Calculated properties

Calculations on NaLiNiO2 (P3m1) with TASK yield a D(E) averaged from about 0.4 eV below to about 0.4 eV above EF of 0.250 states/eV per atom, a degree of spin polarisation around EF of -99.99 % and a largest atomic spin magnetic moment of 1.557 Bohr magnetons.
Calculations on ordered CdSe0.5Te0.5 (P4/nmm) with LDA yield a D(E) averaged from about 0.4 eV below to about 0.4 eV above EF of 0.349 states/eV per atom.
Calculations on a neutral Ce monovacancy (VCe) (14-fold site) in Ce5Fe2B6 (R-3m) (52-atom simulation cell) with HSE06 (remark: doubtful: this method may have relaxed the cell to another structure than the given one) yield a D(E) averaged from about 0.4 eV below to about 0.4 eV above EF of 0.473 states/eV per atom.
Calculations on Fr2VBr6 (Fm-3m) with r2SCAN (remark: doubtful: the run may have ended in a false, metastable or unconverged electronic or spin state) yield a D(E) averaged from about 0.4 eV below to about 0.4 eV above EF of 0.467 states/eV per atom and a degree of spin polarisation around EF of 98.22 %.
Calculations on an As-on-N substitution (AsN) (site 3 of 4) in Ga3Al3N4P2 (P3m1) (substituted fraction x = 1/12) with r2SCAN yield a D(E) averaged from about 0.4 eV below to about 0.4 eV above EF of 0.029 states/eV per atom.
Calculations on anti-CdI2-type Ti2O (P-3m1) with revTPSS yield a D(E) averaged from about 0.4 eV below to about 0.4 eV above EF of 0.402 states/eV per atom.
Calculations on a neutral Cu monovacancy (VCu) in Ti6CuZn (P4/mmm) (32-atom simulation cell) with PBEsol (remark: doubtful: the average over energy may be far from the value at the Fermi level itself, and can even change the other way) yield a D(E) averaged from about 0.4 eV below to about 0.4 eV above EF of 1.388 states/eV per atom.
With r2SCAN, we obtain for a neutral Zn vacancy (site 3 of 3) in Cu6Zn6In (C2/m) (26-atom cell) a D(E) averaged from about 0.4 eV below to about 0.4 eV above EF of 0.262 states/eV per atom.
Calculations on D03 Cu3Al with HSE03 yield a D(E) averaged from about 0.4 eV below to about 0.4 eV above EF of 0.235 states/eV per atom.
With LDA, we obtain for a neutral S vacancy in CrNi3S4 (P-43m) (32-atom cell) a D(E) averaged from about 0.4 eV below to about 0.4 eV above EF of 0.787 states/eV per atom, a total spin magnetic moment of the cell of 0.000 Bohr magnetons and a largest atomic spin magnetic moment of 0.000 Bohr magnetons.
Calculations on a Ni-on-Cr substitution (NiCr) in WMoCrC3 (P-6) (substituted fraction x = 1/6) with optB86b-vdW yield a D(E) averaged from about 0.4 eV below to about 0.4 eV above EF of 0.368 states/eV per atom.
Calculations on a neutral Sc vacancy (11-fold site) in Sc5Sn2Sb (I4/mcm) (32-atom cell) with PBEsol (remark: doubtful: the average over energy may be far from the value at the Fermi level itself, and can even change the other way) yield a D(E) averaged from about 0.4 eV below to about 0.4 eV above EF of 1.103 states/eV per atom.
Calculations on Y3PSb2 (C2/m) with r²SCAN+D3(BJ) yield a D(E) averaged from about 0.4 eV below to about 0.4 eV above EF of 0.142 states/eV per atom.
Calculations on Zr4PdPt3In8 (I4/mmm) with PBEsol yield a D(E) averaged from about 0.4 eV below to about 0.4 eV above EF of 0.456 states/eV per atom, a polycrystalline shear modulus in the Voigt-Reuss-Hill approximation of 45.59 GPa, an E_VRH of 121.9 GPa, a highest zone-center phonon frequency of the computed cell of 194.6 1/cm, a mixing enthalpy with respect to P4/mmm ZrPdIn2 and P4/mmm ZrPtIn2 of -2.558 meV atom⁻¹ and a VRH Poisson's ratio of 0.336.
Calculations on a neutral Ir vacancy in Ti2Ir2In (P4/mbm) (40-atom cell) with optB88-vdW yield a D(E) averaged from about 0.4 eV below to about 0.4 eV above EF of 0.690 states/eV per atom.
With r²SCAN+rVV10, we obtain for a neutral S antisite on the Cu site (SCu) in copper(I) tetrathiophosphate (Cu3PS4) (P-43m) (32-atom simulation cell) a D(E) averaged from about 0.4 eV below to about 0.4 eV above EF of 0.302 states/eV per atom.
Calculations on ZnSn4 (C2/c) with PBEsol yield a D(E) averaged from about 0.4 eV below to about 0.4 eV above EF of 0.477 states/eV per atom.
With HSE06, we obtain for C substituting for N in SrLaRh2N2 (P-4m2) (1 in 8) a D(E) averaged from about 0.4 eV below to about 0.4 eV above EF of 0.248 states/eV per atom.
With HSE12s, we obtain for ScAg8 (I4/mmm) a D(E) averaged from about 0.4 eV below to about 0.4 eV above EF of 0.394 states/eV per atom.
With HSE06, we obtain for Ti12SnPb3 (Imm2) a D(E) averaged from about 0.4 eV below to about 0.4 eV above EF of 0.760 states/eV per atom.
Calculations on a Pb-on-Al substitution (PbAl) (next to 4 Cu) in CoCu3Al5 (C2) (substituted fraction x = 1/20) with PBEsol yield a D(E) averaged from about 0.4 eV below to about 0.4 eV above EF of 0.571 states/eV per atom, a degree of spin polarisation around EF of -32.01 % and a largest atomic spin magnetic moment of 0.984 Bohr magnetons.
With r2SCAN, we obtain for MoWSi2Ge2 (Cmmm) a D(E) averaged from about 0.4 eV below to about 0.4 eV above EF of 0.147 states/eV per atom and a mixing enthalpy with respect to Cmmm MoSiGe and Cmmm WSiGe of 0.840 meV atom⁻¹.
Calculations on TaCo (P63/mmc) with HSE06 yield a D(E) averaged from about 0.4 eV below to about 0.4 eV above EF of 0.846 states/eV per atom.
Calculations on a Cr-on-Mn substitution (Cr_Mn) in TiVWMn (F-43m) (substituted fraction x = 1/8) with HSE06 yield a D(E) averaged from about 0.4 eV below to about 0.4 eV above EF of 0.939 states/eV per atom.
With PBEsol, we obtain for Ta4Nb4Ru (I4/mmm) a D(E) averaged from about 0.4 eV below to about 0.4 eV above EF of 0.995 states/eV per atom and a mixing enthalpy with respect to I4/mmm Ta8Ru and I4/mmm Nb8Ru of 25.51 meV atom⁻¹.
Calculations on a neutral P antisite on the vanadium site (P_V) (14-fold site) in V5B2P (I4/mcm) (32-atom simulation cell) with r2SCAN yield a D(E) averaged from about 0.4 eV below to about 0.4 eV above EF of 0.434 states/eV per atom.
With HSE06, we obtain for a neutral Fe monovacancy (VFe) in Ti4FeZn (P4/mmm) (24-atom simulation cell) a D(E) averaged from about 0.4 eV below to about 0.4 eV above EF of 0.551 states/eV per atom.
Calculations on an As-on-S substitution (AsS) (site 1 of 3) in Ti3InS6 (P-3m1) (substituted fraction x = 1/18) with r²SCAN+SOC yield a D(E) averaged from about 0.4 eV below to about 0.4 eV above EF of 0.333 states/eV per atom.
Calculations on Cu3Au-type NbIr3 with rev-vdW-DF2 yield a D(E) averaged from about 0.4 eV below to about 0.4 eV above EF of 0.437 states/eV per atom.
With TM, we obtain for a neutral interstitial C atom (C_i) in LaZnAl (C2/m) (24-atom simulation cell) a D(E) averaged from about 0.4 eV below to about 0.4 eV above EF of 0.552 states/eV per atom.
Calculations on an Al-on-Co substitution (AlCo) (5-fold site) in YCo2Ge2 (Cmme) (substituted fraction x = 1/12) with SG4 yield a D(E) averaged from about 0.4 eV below to about 0.4 eV above EF of 0.683 states/eV per atom.
Calculations on Ag substituting for Pt in CoPt2Ni9 (P4/mmm) (1 in 8) with PBEsol yield a D(E) averaged from about 0.4 eV below to about 0.4 eV above EF of 1.415 states/eV per atom, a degree of spin polarisation around EF of -58.48 %, a total spin magnetic moment of the cell of 32.92 Bohr magnetons and a largest atomic spin magnetic moment of 1.859 Bohr magnetons.